First-principles data

- orthorhombic Sn4OS3 (No. 31): HSE calculated minimum vertical gap between the valence and conduction bands 1.78 eV, calculated band gap with SOC 1.04 eV, calculated SOC-corrected minimum direct gap 1.74 eV
- SrCaCuO2Br2 (I4mm): HSE calculated minimum vertical gap between the valence and conduction bands 3.42 eV
- monoclinic KCe2NbO6 (No. 12): HSE calculated minimum vertical gap between the valence and conduction bands 2.87 eV
- monoclinic Na3InV2O8 (No. 12): HSE calculated minimum vertical gap between the valence and conduction bands 5.08 eV, calculated band gap with SOC 4.89 eV
- tetragonal Ti5Te4 (No. 87): HSE calculated minimum vertical gap between the valence and conduction bands 0.19 eV
- rhombohedral FrBiF6 (No. 148): HSE calculated minimum vertical gap between the valence and conduction bands 5.40 eV, calculated band gap with SOC 4.59 eV, calculated SOC-corrected minimum direct gap 4.64 eV
- CrMoO4 (I41md): r2SCAN+U calculated minimum vertical gap between the valence and conduction bands 1.28 eV
- K2InPuBr6 (P21/c): r2SCAN+rVV10 calculated minimum vertical gap between the valence and conduction bands 1.07 eV, calculated band gap with SOC 0.85 eV
- triclinic C8H7N3O3S (No. 2): HSE calculated minimum vertical gap between the valence and conduction bands 3.43 eV, calculated band gap with SOC 3.01 eV
- tetragonal ErBi2O4Br (No. 123): GW (G0W0@r2SCAN) (remark: 4f levels left out) calculated minimum vertical gap between the valence and conduction bands 3.17 eV, quasiparticle residue at the top of the valence band 0.78, quasi-particle pole strength at the conduction band bottom 0.83, calculated band gap with SOC 2.62 eV, calculated SOC-corrected minimum direct gap 3.00 eV
- tetragonal AgIn2SbTe2 (No. 119): HSE calculated minimum vertical gap between the valence and conduction bands 0.50 eV, calculated band gap with SOC 0.27 eV, calculated SOC-corrected minimum direct gap 0.27 eV
- monoclinic C20H15AuN2Sn (No. 15): r2SCAN+rVV10 calculated minimum vertical gap between the valence and conduction bands 4.08 eV, calculated band gap with SOC 3.98 eV
- monoclinic K2Ag2CaCl6 (No. 12): HSE calculated minimum vertical gap between the valence and conduction bands 4.50 eV, calculated band gap with SOC 4.40 eV
- orthorhombic CsCeMnSe3 (No. 63): HSE calculated minimum vertical gap between the valence and conduction bands 3.00 eV
- monoclinic Ce2PuN2Se2 (No. 12): HSE calculated minimum vertical gap between the valence and conduction bands 1.49 eV
- TlCaTeBr (R3m): HSE calculated minimum vertical gap between the valence and conduction bands 2.99 eV, calculated band gap with SOC 2.35 eV, calculated SOC-corrected minimum direct gap 2.69 eV
- CuInHfSeS2 (Cmcm): HSE calculated minimum vertical gap between the valence and conduction bands 1.45 eV, calculated band gap with SOC 1.24 eV, calculated SOC-corrected minimum direct gap 1.42 eV
- HfZrO4 (P21/c): GW (G0W0@r2SCAN) calculated minimum vertical gap between the valence and conduction bands 5.90 eV, quasiparticle residue at the top of the valence band 0.77, quasi-particle pole strength at the conduction band bottom 0.82, calculated band gap with SOC 5.88 eV, calculated SOC-corrected minimum direct gap 5.88 eV
- monoclinic CoSO4·4H2O (No. 14): r2SCAN+U+rVV10 calculated minimum vertical gap between the valence and conduction bands 3.98 eV
- cubic RaHfS3 (No. 221): r2SCAN+rVV10 calculated minimum vertical gap between the valence and conduction bands 1.39 eV, calculated band gap with SOC 0.95 eV
- triclinic NaNpH2Cl8 (No. 2): HSE calculated minimum vertical gap between the valence and conduction bands 2.65 eV
- tetragonal RbCaBr2Cl (No. 127): HSE calculated minimum vertical gap between the valence and conduction bands 5.93 eV, calculated band gap with SOC 5.77 eV, calculated SOC-corrected minimum direct gap 5.77 eV
- KNa2IrN2 (Pnnm): HSE calculated minimum vertical gap between the valence and conduction bands 3.48 eV, calculated band gap with SOC 3.28 eV, calculated SOC-corrected minimum direct gap 3.40 eV
- SrLaCuSeS2 (Cmcm): r2SCAN+rVV10 calculated minimum vertical gap between the valence and conduction bands 1.71 eV